Calculated properties

Calculations on an ordered monolayer of the carboxylic acid C5H10O2 (R-COOH → RCOO* + H*, R = butyl, H* on a surface anion) on bare RuO2(110) (5.1 molecules per nm², 2 per cell) with rev-vdW-DF2 (remark: r2SCAN+rVV10's magnetism here may be an artefact; not every molecule is bonded to the surface; protons moved, so the layer isn't quite the equation's product; without spin, though the layer may be magnetic) yield a number of gauche bonds in the tails of 0 per cell, a mean number of bonds to the surface of 1 per molecule and a mean bond length from the molecule's O to the surface's Ru of 2.08 Å. Calculations on the reaction N-H* + GaCl3 → N-GaCl2* + HCl (first ligand exchange) on GaN (10-10) facet with one Ga–NH2 bond per top Ga and one N–H bond per top N (0.99 nm² cell) with rev-vdW-DF2//r2SCAN+rVV10 (remark: not checked against measurements) yield an adsorption energy before reaction (negative if bound) of -2.09 eV, a reaction energy (from the separated reactants to the separated products) of -0.83 eV, a reaction energy (from the separated reactants to the separated products, at the best site found) of -1.15 eV, a reaction energy (from the separated reactants to the adsorbed products, before desorption) of -2.36 eV and a desorption energy of the gaseous product of 1.53 eV. Calculations on C on O's site next to Sn on Hf's site in monoclinic HfO2 (P21/c) (on the O site with 3 Hf neighbours at a mean 2.08 Å, net spin 0 μB at charge +2 and 1 μB at charge +1, in a metastable form at charge +2) with HISS (remark: one charge is never the lowest (negative U); this method missed its lab check) yield a transition level above valence band (+2/+1) of 2.80 eV and a transition level below conduction band (+2/+1) of 3.78 eV. Calculations on the reaction O-SiH2(SiH3)* + NH3 → O-SiH2(NH2)* + SiH4 (co-reactant's ligand exchange; following O-H* + Si3H8 → O-SiH2(SiH3)* + SiH4; the grafted Si is bonded to one O of the surface) on α-cristobalite SiO2(101) with 4.9 single silanols per nm² (1.63 nm² cell) with transition-state theory on RPBE//r2SCAN+rVV10 (remark: r2SCAN+rVV10 missed its lab check on barriers; a higher saddle may lie on the way) yield a log10 of the rate of crossing the barrier in s⁻¹ (from the gas at 1 Torr, per free site, 100 °C) of -16.4, a log10 of the rate of crossing the barrier in s⁻¹ (from the gas at 1 Torr, per free site, 200 °C) of -12.6, a log10 of the rate of crossing the barrier in s⁻¹ (from the gas at 1 Torr, per free site, 300 °C) of -10.0, a log10 of the rate of crossing the barrier in s⁻¹ (from the gas at 1 Torr, per free site, 400 °C) of -8.3, a log10 of the rate constant of crossing the barrier in s⁻¹ (from the adsorbed state, 100 °C) of -10.8 and a log10 of the rate constant of crossing the barrier in s⁻¹ (from the adsorbed state, 200 °C) of -6.1. With r2SCAN on HSE06 geometries, we obtain for the H–Ca complex (H(i)–Ca(Al)) in 2H-AlN (charge -1, spin 1/2, about Cs symmetry, nucleus: N with 4 Al at 1.88 to 1.92 Å, 2.16 Å from the atom with the most spin) (remark: this charge is never the stable one) a quadrupole coupling eQVzz/h of ¹⁴N of -0.15 MHz and a net spin on the atom (in its Voronoi cell) of 0.048 electrons. With r2SCAN-D4//ωB97X-D3(BJ), we obtain for the gas-phase reaction Al(C2H5)(NH2)2 + NH3 → Al(NH2)3 + C2H6 a reaction enthalpy at 298 K of -93.7 kJ/mol. With ωB97M-V/C-PCM//B3LYP-D4, we obtain for the acid hydrolysis of the Si-O bond in SiH3-OH by aqueous H3O⁺ (3 further explicit waters, etchant at 1 mol/L, associative path) (remark: this method missed its lab check; probably too high, as the hydronium must stay beside the bond) a Gibbs energy of the reactant complex relative to the separated reactants (25 °C) of 25.9 kJ/mol, a Gibbs energy of the intermediate relative to the separated reactants (adduct, 25 °C) of 41.0 kJ/mol and a Gibbs energy of the product complex relative to the separated reactants (25 °C) of 26.3 kJ/mol. With TASK, we obtain for substitutional zinc (Zn_Si) near the interface in an amorphous SiO2-on-InGaZnO4 stack, both layers amorphous (1.1 Å into the amorphous SiO2 from interface 1, at a site bonded to 4 O) (remark: one site in one model; one charge is only metastable; involves a charge at which the stack's own anions bond to each other; not converged with the cell's size; the same calculation in HSE06 missed its lab check) a transition level above valence band of amorphous InGaZnO4 (+2/+1) of -0.99 eV. With RPBE, we obtain for O diffusion along the Σ11 (332)[1-10] symmetric tilt grain boundary in bcc Mo (remark: the same calculation in r2SCAN missed its lab check) a migration barrier of the interstitial O (along [1-10]) of 1.80 eV and a migration barrier of the interstitial O (along [11-3]) of 1.19 eV. With r2SCAN+rVV10, we obtain for the reaction Al-N-H* + SiH2I2 → Al-N-SiH2I* + HI (next cycle's ligand exchange; following N-H* + AlMe3 → N-AlMe2* + CH4 and then N-AlMe2* + NH3 → N-AlMe(NH2)* + CH4 and then N-AlMe(NH2)* + NH3 → N-Al(NH2)2* + CH4; the grafted Al is bonded to one N and two NH2 of the surface) on (0001) surface of β-Si3N4 covered with NH2 (6.0 nm⁻²) and NH (6.0 nm⁻²) (1.50 nm² cell) a length of the new Si-N bond in the product of 1.68 Å. Calculations on a Ru atom occupying a Ti lattice site (RuTi) in rutile (TiO2) (charge +1, spin 3/2, about D2h symmetry, nucleus: Ti with 6 O at 1.90 to 2.00 Å, 3.01 Å from the atom with the most spin, mean of 2 alike) with r2SCAN on HSE06 geometries (remark: not checked against measurements) yield a quadrupole coupling eQVzz/h of ⁴⁷Ti of -15.6 MHz. With HSE06 on r2SCAN geometries, we obtain for an O atom (bonded to 1 In, 1 Ga and 1 Zn; to 1 In, 1 Ga and 2 Zn without the defect; 3.29 Å from the defect) at an O vacancy holding one H (charge +1; as H on metal; the missing O was bonded to 3 In; nearest metals In at 2.1 Å, In at 2.3 Å, In at 2.5 Å, In at 3.1 Å and In at 3.2 Å) in amorphous phase of In-Ga-Zn-O with 4:1:1 cation stoichiometry (remark: such values missed their lab check; a learned potential made the glass) a quadrupole coupling C_Q of ¹⁷O of -3.19 MHz. With hybrid DFT (HSE06), we obtain for a Pt atom occupying a Si lattice site (PtSi) in 3C-SiC (F-43m) (3C polytype, charge 0, spin 1, about Cs symmetry, nucleus: C with 3 Si at 1.84 to 1.88 Å and 1 Pt at 2.05 Å, 2.05 Å from the atom with the most spin) (remark: the ground state is unsure) an isotropic ¹³C hyperfine coupling a of 11.6 MHz, an axial ¹³C hyperfine coupling b (A∥ = a + 2b) of 8.61 MHz, a net spin on the atom (in its Voronoi cell) of 0.216 electrons, a net s spin on the atom (in its PAW sphere) of 0.007 electrons and a net p spin on the atom (in its PAW sphere) of 0.105 electrons. Calculations on solid Ni(thd)2(phen) (molecular crystal, space group P-1, 2 formula units per primitive cell, an ordered model of a disordered crystal) with rev-vdW-DF2 yield a density of 1.254 g/cm³. With G0W0@ωB97X-D3(BJ)//ωB97X-D3(BJ), we obtain for gaseous ZrCpMe3 (name: (cyclopentadienyl)trimethylzirconium) (remark: not checked against measurements) a binding energy of occupied level 13 (counted from the highest, with levels of like energy grouped) of 27.2 eV and a binding energy of occupied level 14 (counted from the highest, with levels of like energy grouped) of 36.1 eV. With harmonic transition-state theory on r2SCAN+rVV10//rev-vdW-DF2, we obtain for Ta(CH3)2(NH2)Cl2* → Ta(CH3)2Cl2* + NH2* on the N-terminated ε-TaN(10-11) surface (remark: the same calculation in rev-vdW-DF2 missed its lab check on barriers) a log10 of the backward rate constant in s⁻¹ (300 °C, per site at unit coverages) of 3.5.